Calculated properties

Q: What does r²SCAN give for Sc3MnAl3Sn2 (P-62m)?
A: The Fermi-level density of states is 0.53 per eV per atom.

Q: What does r²SCAN give for Cr2CoIr (Pmm2)?
A: The Fermi-level density of states is 0.67 per eV per atom.

Q: What does r²SCAN give for HoPtAl (Pnma)?
A: The Fermi-level density of states is 0.42 per eV per atom.

Task: estimate the r²SCAN result for CaMgNi2In4 (Amm2).
Answer: Fermi-level density of states 0.39 per eV per atom

Task: estimate the r²SCAN result for FePd3 (I4/mmm).
Answer: Fermi-level density of states 0.46 per eV per atom

Task: estimate the r²SCAN result for ZnRu2O6 (P321).
Answer: Fermi-level density of states 0.10 per eV per atom

Task: estimate the r²SCAN result for ScTi4S8 (R-3m).
Answer: Fermi-level density of states 0.49 per eV per atom

Q: What does r²SCAN give for Pd8As2Te (C2/m)?
A: The Fermi-level density of states is 0.39 per eV per atom.

Task: estimate the r²SCAN result for SrAu4Al (Cmcm).
Answer: Fermi-level density of states 0.29 per eV per atom

Task: estimate the r²SCAN result for Cu3Al2 (R-3m).
Answer: Fermi-level density of states 0.16 per eV per atom

Task: estimate the r²SCAN result for HfRuSi2 (Immm).
Answer: Fermi-level density of states 0.32 per eV per atom

Task: estimate the r²SCAN result for Ag6(AsF6)F6 (R-3).
Answer: Fermi-level density of states 0.36 per eV per atom

Q: What does r2SCAN+rVV10 give for BaAu2SbAs (P21/m)?
A: The Fermi-level density of states is 0.38 per eV per atom.

Q: What does r²SCAN give for Ba2Rh5Sb4 (Fmmm)?
A: The Fermi-level density of states is 0.57 per eV per atom.

Q: What does r²SCAN give for Ni3GaAl2 (P4/mmm)?
A: The Fermi-level density of states is 0.41 per eV per atom.

Task: estimate the r²SCAN result for Mg2CrGa3 (Cmcm).
Answer: Fermi-level density of states 0.26 per eV per atom

Q: What does r²SCAN give for Mg2In3Sn4 (C2/m)?
A: The Fermi-level density of states is 0.34 per eV per atom.

Q: What does r²SCAN give for Ta3Cr8Al (P3m1)?
A: The Fermi-level density of states is 0.51 per eV per atom.

Q: What does r²SCAN give for Ca2Pt4Al3 (Cmce)?
A: The Fermi-level density of states is 0.34 per eV per atom.

Q: What does r²SCAN give for Zr2S (Pnma)?
A: The Fermi-level density of states is 0.59 per eV per atom.

Task: estimate the r²SCAN result for LaSc2Fe (P4/mmm).
Answer: Fermi-level density of states 1.29 per eV per atom

Q: What does r²SCAN give for Sc4Ir3Ga (P4/mmm)?
A: The Fermi-level density of states is 0.38 per eV per atom.

Task: estimate the r²SCAN result for Mg8Ag6Al (R-3).
Answer: Fermi-level density of states 0.39 per eV per atom

Task: estimate the r²SCAN result for SrMgRh2Ge2 (P4mm).
Answer: Fermi-level density of states 0.38 per eV per atom